ZB InP, S-on-P substitution (S_P), net charge +1 e by r2SCAN (remark: such values missed their lab check, which had only other elements; one k-point can split like atoms by about 0.3 eV) → In 3d binding-energy shift from the defect-free crystal in the initial-state approximation (average of 3 atoms 2.6 Å from the defect center) 0.65 eV, initial-state In 3d BE shift vs. pristine bulk (one atom, 2.7 Å from defect center) 0.64 eV, P 2p binding-energy shift from the defect-free crystal in the initial-state approximation (average of 11 atoms 4.2 Å from the defect center) 0.28 eV
c-In2O3, Pd-on-In substitution (Pd_In), +1 charge state, on the 6-fold coordinated In site (In–O = 2.18 Å) by r2SCAN (remark: such values missed their lab check, which had only other elements) → In 3d binding-energy shift from the defect-free crystal in the initial-state approximation (average of 6 atoms 3.3 Å from the defect center) 0.37 eV, In 3d binding-energy shift from the defect-free crystal in the initial-state approximation (average of 4 atoms 3.8 Å from the defect center) 0.37 eV